Calculations on the Au (111) [Fm3̄m]/Bi₂Se₃O₁₀ (110) [C2/c] interface with r2SCAN+rVV10 yield a minimum distance across the interface d_min of 2.34 angstrom and an interface dipole (ID) of 0.226 eV. With r2SCAN+rVV10, we obtain for the Ni₂Ge (101) [Pnma]/In₆S₇ (001) [P2₁/m] interface a minimum distance across the interface d_min of 2.22 angstrom and an interface dipole (ID) of -0.554 eV. Calculations on the MnPd (110) [P4/mmm]/SrGd₂O₄ (100) [Pnma] interface with r2SCAN+rVV10 yield a minimum distance across the interface d_min of 1.94 angstrom and an interface dipole (ID) of 2.13 eV. Calculations on Fm-3m Al(100) on Fdd2 Ag2O3(010) with r2SCAN+rVV10 yield a minimum distance across the interface d_min of 1.69 angstrom and an interface dipole (ID) of -1.85 eV.